Calculated properties

[PBEsol] ordered TlCl0.5Br0.5 in R-3m, (11-20) slab, 6.8 Å film: surface energy = 0.2 J/m2
[PBE] fluorite-type CoSi2 in Fm-3m, (110) surface, 3.8 Å film (remark: doubtful: it includes the strain energy of another functional's geometry): surface energy = 1.7 J/m2
[PBEsol] FeCo2 in P-3m1, (0001) slab, 6.2 Å film (remark: doubtful: it includes the strain energy of another functional's geometry): surface energy = 2.8 J/m2
[PBEsol] Pb3S2Se in I4/mmm, (110) slab, 6.0 Å film: surface energy = 0.2 J/m2
[MACE-MPA-0 (machine-learned potential)] CoPtSi2 in Pmc21, (010) surface, 11.8 Å film: surface energy = 1.9 J/m2
[PET-MAD-S 1.6 (machine-learned potential)] Ca4ZnO5 in I4/m, (110) surface, 5.3 Å film: surface energy = 1.3 J/m2
[PBE] CdHg4Se4Te in Imm2, (010) slab, 6.7 Å film: surface energy = 0.2 J/m2
[PBEsol] CSi3 in R3m, (11-20) surface, 9.9 Å film: surface energy = 1.0 J/m2